Simulation summary

When the gas-phase dissociative ionization e⁻ + Ta(NEt)Br3 → Ta(NEt)Br2 + Br⁺ + 2 e⁻ is calculated with ωB97M-V//ωB97X-D3(BJ) (remark: not checked against measurements), the thermochemical threshold E_th(0 K) is 15.83 eV.
When the gas-phase ion-pair formation e⁻ + BMeCl → BCl⁻ + CH3⁺ + e⁻ is calculated with B2GP-PLYP-D3(BJ)//ωB97X-D3(BJ) (remark: not checked against measurements), the thermochemical threshold E_th(0 K) is 12.66 eV.